Calculated properties

Cu(100) with 25% of its top-layer atoms replaced by Zr was studied in r2SCAN+rVV10 (remark: the added element's arrangement is assumed), where its work function equals 3.65 eV.